First-principles data

Within r2SCAN+rVV10, Cl-covered Pd(100) at a coverage of 13.2 Cl atoms/nm², starting from the clean surface (A = 1.21 nm² per surface cell) (remark: a rebuilt layer, which a real surface needn't reach; from a provisional projection; its electronic state is in doubt; r2SCAN+rVV10's magnetism here may be an artefact) is found to have a mean ICOHP of the intact back bonds to Pd before the modification (surface Pd bonded to 1 Cl of the added atoms) of -0.89 eV and a mean ICOHP of the intact back bonds to Pd after the modification (surface Pd bonded to 1 Cl of the added atoms) of -0.86 eV.